We ran r2SCAN on Ni12SiSb3 [P4/mmm] and found that its unscreened plasma energy of free electrons is 3.20 eV, its least unscreened plasma energy over polarisations is 2.72 eV, its lowest plasmon is 17.47 eV, its plasmonic quality −ε1/ε2 at 633 nm is 0.50, its sunlight absorbed by an opaque piece is 39 % and its daylight through a 10 nm film is 26 %. We ran r2SCAN on Pt2AuIn2 [Immm] and found that its unscreened plasma energy of free electrons is 6.30 eV, its least unscreened plasma energy over polarisations is 6.18 eV, its lowest plasmon is 11.22 eV, its plasmonic quality −ε1/ε2 at 633 nm is 0.14, its sunlight absorbed by an opaque piece is 34 % and its daylight through a 10 nm film is 31 %. When BaRh3Ga2 [P6/mmm] is calculated with r2SCAN, the unscreened plasma energy of free electrons is 5.22 eV, the least unscreened plasma energy over polarisations is 3.58 eV, the lowest plasmon is 11.81 eV, the plasmonic quality −ε1/ε2 at 633 nm is 0.32, the sunlight absorbed by an opaque piece is 39 % and the daylight through a 10 nm film is 36 %. We ran r2SCAN on Pt3CuB [R-3m] and found that its unscreened plasma energy of free electrons is 5.34 eV, its lowest plasmon is 20.87 eV, its plasmonic quality −ε1/ε2 at 633 nm is 0.49, its sunlight absorbed by an opaque piece is 36 %, its daylight through a 10 nm film is 29 % and its width of hyperbolic range is 0.00 eV. When AgCuSe2 [C2/m] is calculated with r2SCAN, the unscreened plasma energy of free electrons is 2.85 eV, the least unscreened plasma energy over polarisations is 1.48 eV, the lowest plasmon is 3.21 eV, the interband onset is 0.62 eV, the width of clear window above plasmon is 0.00 eV and the plasmonic quality −ε1/ε2 at 633 nm is 0.48. We ran r2SCAN on SrNiPd2In4 [R-3m] and found that its unscreened plasma energy of free electrons is 5.11 eV, its least unscreened plasma energy over polarisations is 2.79 eV, its lowest plasmon is 11.48 eV, its plasmonic quality −ε1/ε2 at 633 nm is 0.42, its sunlight absorbed by an opaque piece is 39 % and its daylight through a 10 nm film is 36 %. When LaAuAl5 [P4/mmm] is calculated with r2SCAN, the unscreened plasma energy of free electrons is 5.07 eV, the least unscreened plasma energy over polarisations is 3.42 eV, the lowest plasmon is 14.35 eV, the sunlight absorbed by an opaque piece is 37 %, the daylight through a 10 nm film is 18 % and the width of hyperbolic range is 0.00 eV. When Mg3Au2Zn2 [Cmmm] is calculated with r2SCAN, the unscreened plasma energy of free electrons is 7.40 eV, the least unscreened plasma energy over polarisations is 6.07 eV, the lowest plasmon is 10.48 eV, the plasmonic quality −ε1/ε2 at 633 nm is 1.4, the sunlight absorbed by an opaque piece is 18 % and the daylight through a 10 nm film is 23 %. When Hf4Ru5Al [P4/mmm] is calculated with r2SCAN, the unscreened plasma energy of free electrons is 4.19 eV, the least unscreened plasma energy over polarisations is 3.23 eV, the lowest plasmon is 15.94 eV, the sunlight absorbed by an opaque piece is 49 %, the daylight through a 10 nm film is 23 % and the width of hyperbolic range is 0.00 eV. When Ca3Al2Sn4 [C2/m] is calculated with r2SCAN, the unscreened plasma energy of free electrons is 1.65 eV, the least unscreened plasma energy over polarisations is 0.78 eV, the lowest plasmon is 12.72 eV, the sunlight absorbed by an opaque piece is 47 %, the daylight through a 10 nm film is 19 % and the width of hyperbolic range is 0.00 eV. We ran r2SCAN on CoNi4Zn5 [P4/mmm] and found that its unscreened plasma energy of free electrons is 5.48 eV, its least unscreened plasma energy over polarisations is 5.20 eV, its lowest plasmon is 13.48 eV, its plasmonic quality −ε1/ε2 at 633 nm is 0.52, its sunlight absorbed by an opaque piece is 38 % and its daylight through a 10 nm film is 35 %. When Y5IrTe4 [I4/mmm] is calculated with r²SCAN+rVV10, the unscreened plasma energy of free electrons is 3.21 eV, the least unscreened plasma energy over polarisations is 0.94 eV, the lowest plasmon is 15.35 eV, the sunlight absorbed by an opaque piece is 61 %, the daylight through a 10 nm film is 55 % and the width of hyperbolic range is 0.27 eV. When Sc2NbNi9 [P4/mmm] is calculated with r2SCAN, the unscreened plasma energy of free electrons is 2.97 eV, the least unscreened plasma energy over polarisations is 2.92 eV, the lowest plasmon is 14.67 eV, the sunlight absorbed by an opaque piece is 39 %, the daylight through a 10 nm film is 11 % and the width of hyperbolic range is 0.00 eV. When ZrPdZn2 [P2_1/m] is calculated with r2SCAN, the unscreened plasma energy of free electrons is 3.90 eV, the least unscreened plasma energy over polarisations is 3.71 eV, the lowest plasmon is 13.83 eV, the plasmonic quality −ε1/ε2 at 633 nm is 0.05, the sunlight absorbed by an opaque piece is 39 % and the daylight through a 10 nm film is 24 %. When LaZn2Al2 [I4/mmm] is calculated with r2SCAN, the unscreened plasma energy of free electrons is 4.78 eV, the least unscreened plasma energy over polarisations is 3.83 eV, the lowest plasmon is 13.36 eV, the sunlight absorbed by an opaque piece is 40 %, the daylight through a 10 nm film is 18 % and the width of hyperbolic range is 0.00 eV. We ran r2SCAN on Au5Zn4 [P6_3/mcm] and found that its unscreened plasma energy of free electrons is 6.37 eV, its plasmonic quality −ε1/ε2 at 633 nm is 1.3, its sunlight absorbed by an opaque piece is 21 %, its daylight through a 10 nm film is 27 %, its width of hyperbolic range is 0.00 eV and its mean interband ε2 from 800 to 2500 nm is 49. We ran r2SCAN on Y3In4 [R-3] and found that its unscreened plasma energy of free electrons is 2.72 eV, its least unscreened plasma energy over polarisations is 2.54 eV, its lowest plasmon is 12.43 eV, its plasmonic quality −ε1/ε2 at 633 nm is 0.17, its sunlight absorbed by an opaque piece is 39 % and its daylight through a 10 nm film is 23 %. When dihafnium nitride (Hf2N) [R-3m] is calculated with r2SCAN, the unscreened plasma energy of free electrons is 3.76 eV, the least unscreened plasma energy over polarisations is 3.08 eV, the lowest plasmon is 8.61 eV, the plasmonic quality −ε1/ε2 at 633 nm is 0.03, the sunlight absorbed by an opaque piece is 47 % and the daylight through a 10 nm film is 29 %. When MgHfPt [P4/nmm] is calculated with r2SCAN, the unscreened plasma energy of free electrons is 4.45 eV, the least unscreened plasma energy over polarisations is 3.33 eV, the lowest plasmon is 13.68 eV, the plasmonic quality −ε1/ε2 at 633 nm is 0.26, the sunlight absorbed by an opaque piece is 38 % and the daylight through a 10 nm film is 24 %. When Sr2ScHfAs4 [P2/m] is calculated with r²SCAN+rVV10, the unscreened plasma energy of free electrons is 2.91 eV, the least unscreened plasma energy over polarisations is 2.23 eV, the lowest plasmon is 15.22 eV, the sunlight absorbed by an opaque piece is 62 %, the daylight through a 10 nm film is 42 % and the width of hyperbolic range is 0.00 eV. We ran r2SCAN on Sr2Pd4CuSn3 [P-4m2] and found that its unscreened plasma energy of free electrons is 4.85 eV, its least unscreened plasma energy over polarisations is 3.68 eV, its lowest plasmon is 11.76 eV, its plasmonic quality −ε1/ε2 at 633 nm is 0.95, its sunlight absorbed by an opaque piece is 34 % and its daylight through a 10 nm film is 46 %. When Sr3Pt8Sn [R3m] is calculated with r2SCAN, the unscreened plasma energy of free electrons is 3.51 eV, the least unscreened plasma energy over polarisations is 3.26 eV, the lowest plasmon is 22.09 eV, the sunlight absorbed by an opaque piece is 42 %, the daylight through a 10 nm film is 21 % and the width of hyperbolic range is 0.00 eV. When Pd3Pt4Zn2 [C2/m] is calculated with r2SCAN, the unscreened plasma energy of free electrons is 5.58 eV, the least unscreened plasma energy over polarisations is 3.88 eV, the lowest plasmon is 23.04 eV, the plasmonic quality −ε1/ε2 at 633 nm is 0.73, the sunlight absorbed by an opaque piece is 28 % and the daylight through a 10 nm film is 25 %. When Sr4YSe5 [I4/m] is calculated with r²SCAN+rVV10, the unscreened plasma energy of free electrons is 2.68 eV, the least unscreened plasma energy over polarisations is 2.54 eV, the lowest plasmon is 1.30 eV, the width of clear window above plasmon is 2.15 eV, the sunlight absorbed by an opaque piece is 74 % and the daylight through a 10 nm film is 94 %. We ran r2SCAN on Zr3Sn [Cmcm] and found that its unscreened plasma energy of free electrons is 2.85 eV, its least unscreened plasma energy over polarisations is 2.56 eV, its lowest plasmon is 16.34 eV, its sunlight absorbed by an opaque piece is 44 %, its daylight through a 10 nm film is 23 % and its width of hyperbolic range is 0.00 eV. When ZrCuGaAl [Pmmm] is calculated with r2SCAN, the unscreened plasma energy of free electrons is 4.95 eV, the least unscreened plasma energy over polarisations is 4.58 eV, the lowest plasmon is 15.92 eV, the sunlight absorbed by an opaque piece is 47 %, the daylight through a 10 nm film is 27 % and the width of hyperbolic range is 0.00 eV. We ran r2SCAN on LuRhIn5 [P4/mmm] and found that its unscreened plasma energy of free electrons is 5.05 eV, its least unscreened plasma energy over polarisations is 4.27 eV, its lowest plasmon is 12.42 eV, its plasmonic quality −ε1/ε2 at 633 nm is 0.07, its sunlight absorbed by an opaque piece is 38 % and its daylight through a 10 nm film is 18 %. We ran r2SCAN on Ta3V2Ru [P4/mmm] and found that its unscreened plasma energy of free electrons is 5.68 eV, its least unscreened plasma energy over polarisations is 4.10 eV, its lowest plasmon is 21.85 eV, its plasmonic quality −ε1/ε2 at 633 nm is 0.02, its sunlight absorbed by an opaque piece is 38 % and its daylight through a 10 nm film is 20 %. We ran r2SCAN on V2AlB6 [P6/mmm] and found that its unscreened plasma energy of free electrons is 3.48 eV, its least unscreened plasma energy over polarisations is 3.33 eV, its sunlight absorbed by an opaque piece is 44 %, its daylight through a 10 nm film is 22 %, its width of hyperbolic range is 0.00 eV and its mean interband ε2 from 800 to 2500 nm is 33. When Sc3As [Pnma] is calculated with r2SCAN, the unscreened plasma energy of free electrons is 1.13 eV, the least unscreened plasma energy over polarisations is 0.92 eV, the lowest plasmon is 15.60 eV, the plasmonic quality −ε1/ε2 at 633 nm is 0.00, the sunlight absorbed by an opaque piece is 51 % and the daylight through a 10 nm film is 38 %. When Zr3CoNi [C2/m] is calculated with r2SCAN, the unscreened plasma energy of free electrons is 2.76 eV, the least unscreened plasma energy over polarisations is 2.54 eV, the lowest plasmon is 16.38 eV, the plasmonic quality −ε1/ε2 at 633 nm is 0.24, the sunlight absorbed by an opaque piece is 36 % and the daylight through a 10 nm film is 21 %. We ran r2SCAN on YCu4In8 [I4/mmm] and found that its unscreened plasma energy of free electrons is 5.08 eV, its lowest plasmon is 12.08 eV, its plasmonic quality −ε1/ε2 at 633 nm is 0.70, its sunlight absorbed by an opaque piece is 25 %, its daylight through a 10 nm film is 12 % and its width of hyperbolic range is 0.00 eV.